Simulation summary

Q: What does SevenNet-l3i5 (machine-learned potential) give for AlAsO4 in Cmcm?
A: The Hill shear modulus is 66.77 GPa, the Young's modulus E in the Hill approximation is 162.5 GPa, the Poisson's ratio (Voigt–Reuss–Hill average) is 0.217, the longitudinal sound speed in the polycrystalline material is 6.630 km/s, the transverse wave speed cT in a polycrystalline solid is 3.986 km/s and the ΘD (elastic) is 591.5 K.

Q: What does DFT (PBEsol) give for In2Ga3As3Sb2 in R3m (uniaxial [0001] strain of -0.75%)?
A: The average volume per atom is 27.2 Å3/atom.

Task: estimate the r2SCAN+rVV10 result for CdMnGe in P4/nmm (keeping the CdMnSi lattice) (remark: doubtful).
Answer: largest single-site spin moment (m_max) 2.662 μB

Q: What does MVS give for ScZr2Ag3Al3 in Amm2?
A: The mean density of states in a window of roughly ±0.2 eV centred on EF is 0.487 states/eV per atom.

Task: estimate the r2SCAN meta-GGA result for CePtIn2 in Cmcm (remark: doubtful: the cell isn't fully relaxed).
Answer: mean density of states in a window of roughly ±0.2 eV centred on EF 0.808 states/eV per atom, electron spin polarization in an energy window around EF 21.69 % and largest single-site spin moment (m_max) 1.038 μB

Task: estimate the MACE-MPA-0 (machine-learned potential) result for Sn3Ge7Si6 in R3m (remark: without LO-TO splitting).
Answer: maximum zone-center phonon frequency (no LO-TO splitting) 391 cm-1

Q: What does HISS give for KCrF6 in R-3 (moments aligned in the same direction)?
A: The total magnetic moment per atom is 0.12 μB per atom.

Q: What does rVV10 give for C12H10Cl2ZnN2O4 in P-1?
A: The average volume per atom is 10.4 Å3/atom.

Q: What does PET-OMat-S (machine-learned potential) give for ScIrCoSi in F-43m (remark: without LO-TO splitting)?
A: The maximum zone-center phonon frequency (no LO-TO splitting) is 313 cm-1.

Q: What does r2SCAN+rVV10 give for C2H6Hg in P2_1/c?
A: The average volume per atom is 10.4 Å3/atom.

Task: estimate the PET-MAD-S 1.6 (machine-learned potential) result for BeCuSn2As4 in I-4.
Answer: enthalpy of formation -0.12 eV per atom

Task: estimate the DFT-LDA result for Rb2Pt3S4 in Fmmm (under biaxial strain of -3% in the (001) plane, other dimensions fixed).
Answer: strain energy Es 16.61 meV atom⁻¹ and mean in-plane stress (negative in compression) -4.014 GPa